Calculated properties

Formula & Case & Theory & Remark & Result \\
\hline
decomposition of chemisorbed or physisorbed CO2 to surface-bound CO and O on Si/Ti-terminated Ti5Si3(0001) & - & harmonic transition-state theory on optB88-vdW//rev-vdW-DF2 & the same calculation in rev-vdW-DF2 missed its lab check on barriers; the program warned about an electronic state; the saddle is mainly another motion than the bond's breaking & log10 of the forward rate constant in s⁻¹ at 200 °C 7.8; log10 of the forward rate constant in s⁻¹ at 300 °C 8.7; log10 of the forward rate constant in s⁻¹ at 400 °C 9.3; log10 of the reactive uptake coefficient per gas-surface collision at T = 300 °C 0.0 \\
reaction IrCp(CO)2* → Ir(cyclo[CCHCHCHCH])(CO)2* + H* on Ir(111) precovered with 5.6 NH per nm² & 1.61 nm² cell & harmonic transition-state theory on rev-vdW-DF2 & this method missed its lab check on clean surfaces' barriers; the layer rearranges into a lower form than its reference; the layer has a lower arrangement that the search missed; counts from the reactant's rearranged layer; the top may be too high, as its layer is in a higher form than the reactant's; the search may have missed a lower arrangement of the layer; may be too fast, as any rise to the separated fragments isn't counted & log10 of the forward rate constant in s⁻¹ at 200 °C -0.5; log10 of the forward rate constant in s⁻¹ at 300 °C 1.8; log10 of the forward rate constant in s⁻¹ at 400 °C 3.5 \\